{"formula": "monoclinic GaAlSb₂", "sg": "#8", "case": "+3.38% shear deformation between [100] and [010]", "xc": "r2SCAN", "mean distance to the nearest neighbour [Å]": 2.799, "shortest distance from Sb to its first shell of neighbours [Å]": 2.784, "longest distance from Sb to its first shell of neighbours [Å]": 3.486}
{"formula": "orthorhombic silicon dioxide", "sg": "#33", "case": "+1.5% shear deformation between [100] and [010]", "xc": "PBE", "mean distance to the nearest neighbour [Å]": 1.626, "shortest distance from Si to its first shell of neighbours [Å]": 1.625, "longest distance from Si to its first shell of neighbours [Å]": 1.627}
{"formula": "orthorhombic PZT 50/50", "sg": "#25", "case": "(010) in-plane biaxial strain of +2%, no out-of-plane cell relaxation", "xc": "PBE", "mean distance to the nearest neighbour [Å]": 2.039, "shortest distance from Pb to its first shell of neighbours [Å]": 2.463, "longest distance from Pb to its first shell of neighbours [Å]": 2.980}
{"formula": "PdFeZn2", "sg": "P4/mmm", "case": "on the lattice of PdPtZn2", "xc": "PBE", "mean distance to the nearest neighbour [Å]": 2.655, "mean distance from the Fe site to its 14 nearest neighbours [Å]": 2.829}
{"formula": "tetragonal Ta₂Be", "sg": "#140", "case": "in the unit cell of Ta₂Ni", "xc": "PBEsol", "mean distance to the nearest neighbour [Å]": 2.540, "mean distance from the Be site to its 10 nearest neighbours [Å]": 2.567}
{"formula": "hexagonal LiMg", "sg": "#187", "case": "in the unit cell of LiCd", "xc": "PBE", "mean distance to the nearest neighbour [Å]": 2.991, "mean distance from the Mg site to its 12 nearest neighbours [Å]": 3.045}
{"formula": "Be2LiZnAl2", "sg": "Pm", "case": "on the lattice of Be2CuZnAl2", "xc": "PBE", "mean distance to the nearest neighbour [Å]": 2.310, "mean distance from the Li site to its 11 nearest neighbours [Å]": 2.529}
{"formula": "kyawthuite (bismuth antimonate)", "case": "+1.2% shear deformation between [010] and [001]", "xc": "PBEsol", "mean distance to the nearest neighbour [Å]": 2.022, "shortest distance from O to its first shell of neighbours [Å]": 1.966, "longest distance from O to its first shell of neighbours [Å]": 2.315}
{"formula": "rhombohedral NbMn", "sg": "#166", "case": "+4.5% shear deformation between [11̄00] and [0001]", "xc": "PBE", "mean distance to the nearest neighbour [Å]": 2.560, "shortest distance from Mn to its first shell of neighbours [Å]": 2.560, "longest distance from Mn to its first shell of neighbours [Å]": 2.646}
{"formula": "Cu2GaScO4", "sg": "P-3m1", "case": "+5.4% shear strain between [11-20] and [0001]", "xc": "PBEsol", "mean distance to the nearest neighbour [Å]": 1.885, "shortest distance from O to its first shell of neighbours [Å]": 1.822, "longest distance from O to its first shell of neighbours [Å]": 2.039}
{"formula": "rutile-type zirconium dioxide", "case": "in the unit cell of SnO₂", "xc": "PBE", "mean distance to the nearest neighbour [Å]": 2.086, "mean distance from the Zr site to its 6 nearest neighbours [Å]": 2.094}
{"formula": "SnZrF₆", "case": "2D slab, in-plane εxx = εyy = -0.5%", "xc": "PBE", "mean distance to the nearest neighbour [Å]": 2.083, "height between the outermost atoms [Å]": 4.463, "shortest distance from Zr to its first shell of neighbours [Å]": 2.053, "longest distance from Zr to its first shell of neighbours [Å]": 2.229}
{"formula": "Ti3TlC", "sg": "Pm-3m", "case": "on the lattice of Ti3AlC", "xc": "PBEsol", "mean distance to the nearest neighbour [Å]": 2.242, "mean distance from the Tl site to its 12 nearest neighbours [Å]": 2.928}
{"formula": "HfSn3O8", "sg": "P2", "case": "on the lattice of HfTi3O8", "xc": "PBEsol", "mean distance to the nearest neighbour [Å]": 1.966, "mean distance from the Sn site to its 6 nearest neighbours [Å]": 2.016}
{"formula": "WMoS₄", "case": "2D slab, in-plane εxx = εyy = +2%", "xc": "PBE", "mean distance to the nearest neighbour [Å]": 2.427, "height between the outermost atoms [Å]": 3.094, "shortest distance from Mo to its first shell of neighbours [Å]": 2.430, "longest distance from Mo to its first shell of neighbours [Å]": 2.439}
{"formula": "orthorhombic Hf₃SiO₈", "sg": "#25", "case": "in the unit cell of Hf₃TiO₈", "xc": "PBEsol", "mean distance to the nearest neighbour [Å]": 1.909, "mean distance from the Si site to its 4 nearest neighbours [Å]": 1.813}
{"formula": "orthorhombic Mo₂Ru₃Ag₃", "sg": "#38", "case": "+3.6% shear deformation between [001] and [010]", "xc": "PBEsol", "mean distance to the nearest neighbour [Å]": 2.616, "shortest distance from Ru to its first shell of neighbours [Å]": 2.491, "longest distance from Ru to its first shell of neighbours [Å]": 3.193}
{"formula": "TiSnS4", "case": "sheet, -1% biaxial strain in its plane", "xc": "PBE", "mean distance to the nearest neighbour [Å]": 2.478, "height between the outermost atoms [Å]": 2.932, "shortest distance from Sn to its first shell of neighbours [Å]": 2.540, "longest distance from Sn to its first shell of neighbours [Å]": 2.612}
{"formula": "hexagonal TiVMo₂N₄", "sg": "#187", "case": "+1.5% shear deformation between [112̄0] and [0001]", "xc": "PBEsol", "mean distance to the nearest neighbour [Å]": 2.099, "shortest distance from Ti to its first shell of neighbours [Å]": 2.137, "longest distance from Ti to its first shell of neighbours [Å]": 2.169}
{"formula": "orthorhombic SnSi₃C₄", "sg": "#38", "case": "uniaxial ε_[001] = +4.5%, ε⊥ = 0", "xc": "PBE", "mean distance to the nearest neighbour [Å]": 1.952, "shortest distance from Si to its first shell of neighbours [Å]": 1.877, "longest distance from Si to its first shell of neighbours [Å]": 2.041}
{"formula": "MgGeSe₂", "case": "2D slab", "xc": "PBEsol", "mean distance to the nearest neighbour [Å]": 2.526, "height between the outermost atoms [Å]": 4.661, "lattice constant a [Å]": 4.055, "mean distance from the Mg site to its 4 nearest neighbours [Å]": 2.524}
{"formula": "CoPt2NiSi4", "sg": "Pm", "case": "+4.5% biaxial strain in the (001) plane, other dimensions held", "xc": "PBE", "mean distance to the nearest neighbour [Å]": 2.383, "shortest distance from Pt to its first shell of neighbours [Å]": 2.471, "longest distance from Pt to its first shell of neighbours [Å]": 2.995}
{"formula": "BiSbSe₂Te", "case": "2D slab, in-plane εxx = εyy = +2%", "xc": "r2SCAN", "mean distance to the nearest neighbour [Å]": 2.925, "height between the outermost atoms [Å]": 7.060, "shortest distance from Sb to its first shell of neighbours [Å]": 2.840, "longest distance from Sb to its first shell of neighbours [Å]": 3.184}
{"formula": "VPtS2Se2", "sg": "C2/m", "case": "+3% uniaxial strain along [001], other dimensions held", "xc": "PBE+D3(BJ)", "mean distance to the nearest neighbour [Å]": 2.432, "shortest distance from Pt to its first shell of neighbours [Å]": 2.396, "longest distance from Pt to its first shell of neighbours [Å]": 2.561}
{"formula": "Sn₂SeTe", "case": "2D slab", "xc": "rev-vdW-DF2", "mean distance to the nearest neighbour [Å]": 2.864, "height between the outermost atoms [Å]": 9.204, "lattice constant a [Å]": 4.374, "lattice constant b [Å]": 4.501, "mean distance from the Sn site to its first shell of neighbours [Å]": 2.889}
{"formula": "TiSnS3Se", "sg": "P3m1", "case": "on the lattice of HfSnS3Se", "xc": "PBE+D3(BJ)", "mean distance to the nearest neighbour [Å]": 2.546, "mean distance from the Ti site to its 6 nearest neighbours [Å]": 2.535}
{"formula": "Al4PAs3", "sg": "R3m", "case": "+3% biaxial strain in the (0001) plane, other dimensions held", "xc": "PBEsol", "mean distance to the nearest neighbour [Å]": 2.460, "shortest distance from Al to its first shell of neighbours [Å]": 2.394, "longest distance from Al to its first shell of neighbours [Å]": 2.501}
{"formula": "monoclinic WSTe", "sg": "#6", "case": "(001) in-plane biaxial strain of +2%, no out-of-plane cell relaxation", "xc": "rev-vdW-DF2", "mean distance to the nearest neighbour [Å]": 2.535, "shortest distance from Te to its first shell of neighbours [Å]": 2.719, "longest distance from Te to its first shell of neighbours [Å]": 2.753}
{"formula": "CrTe2", "case": "sheet, +1.6% uniaxial strain along a shortest lattice vector", "xc": "PBEsol", "mean distance to the nearest neighbour [Å]": 2.654, "height between the outermost atoms [Å]": 3.279, "shortest distance from Te to its first shell of neighbours [Å]": 2.654, "longest distance from Te to its first shell of neighbours [Å]": 2.665, "transverse strain in the plane [%]": -0.571}
{"formula": "copper iodide", "case": "2D slab, +1.5% in-plane uniaxial strain perpendicular to the shortest lattice vector", "xc": "PBE", "mean distance to the nearest neighbour [Å]": 2.674, "height between the outermost atoms [Å]": 3.392, "shortest distance from I to its first shell of neighbours [Å]": 2.674, "longest distance from I to its first shell of neighbours [Å]": 2.688, "transverse strain in the plane [%]": 0.109}
{"formula": "SnSiGe2", "sg": "C2/m", "case": "+2% biaxial strain in the (001) plane, other dimensions held", "xc": "PBE", "mean distance to the nearest neighbour [Å]": 2.516, "shortest distance from Ge to its first shell of neighbours [Å]": 2.439, "longest distance from Ge to its first shell of neighbours [Å]": 2.712}
{"formula": "monoclinic BiSb₃Se₄Te₂", "sg": "#6", "case": "(001) in-plane biaxial strain of +2.4%, no out-of-plane cell relaxation", "xc": "PBE+D3(BJ)", "mean distance to the nearest neighbour [Å]": 2.868, "shortest distance from Bi to its first shell of neighbours [Å]": 2.935, "longest distance from Bi to its first shell of neighbours [Å]": 3.196}